ordered Al₀.₂₅In₀.₇₅N [P4̄3m, #215] by PBE → K0 138 GPa
Sn₃PbSeS₃ [P4/mmm, #123] by PET-OMat-S (machine-learned potential) → K0 53 GPa
copper cadmium tin oxide (Cu₂CdSnO₄) [C2/m, #12] by PBEsol → K0 120 GPa
TaSiC₂ [P3m1, #156] by SevenNet-0 (machine-learned potential) → K0 186 GPa
Cd8ZnHg3S2Se10 [P1] by Stillinger-Weber (force field) → K0 56 GPa
tantalum molybdenum nitride (TaMoN₂) [P3m1, #156] by PBEsol → K0 261 GPa
NaScSTe [R3m] by PBEsol → K0 45 GPa
KMg3ZnAsO3 [Amm2] by SevenNet-0 (machine-learned potential) → K0 52 GPa